Simulation summary

Task: estimate the r²SCAN+D3(BJ)-ATM+SOC result for YAgS<sub>2</sub>(001) (C2/m) (12.2 Å thick).
Answer: IP 5.51 eV

Q: What does hybrid DFT (HSE06) give for Sn substituting for Mg (site 4 of 4) in ordered Ba<sub>0.75</sub>Sr<sub>0.25</sub>Mg<sub>2</sub> (R3m) (substitution level 1/32)?
A: The electronic DOS in a window of about ±0.4 eV centered on the Fermi energy is 0.714 states/eV per atom.

Q: What does DFT (r2SCAN) give for the (010) surface of In5NP2As2 (Cm) (6.1 Å film)?
A: The theoretical direct band gap is 1.168 eV.

Q: What does hybrid DFT (HSE06) give for rock-salt GaTe(001) (17.4 Å thick)?
A: The electronic DOS in a window of about ±0.2 eV centered on the Fermi energy is 0.312 states/eV per atom.

Task: estimate the HISS result for LaCoBC (P4/nmm).
Answer: theoretical electronic band gap 0.00 eV

Q: What does PET-OMAD-S+D3(BJ) (machine-learned potential) give for BeZn2Te2Se (Cm)?
A: The volume is 23.3 A^3/atom.

Q: What does DFT (r2SCAN) give for SrAu<sub>6</sub>Ge(11-20) (R-3m) (13.7 Å thick)?
A: The mean nearest-neighbor separation is 2.634 Å, the geometric slab thickness excluding atomic radii is 12.65 Å and the minimum interatomic distance is 2.448 Å.

Task: estimate the DFT (PBEsol) result for CrRuIrGa(110) (F-43m) (4.2 Å thick) (remark: not the ground state).
Answer: work function 4.84 eV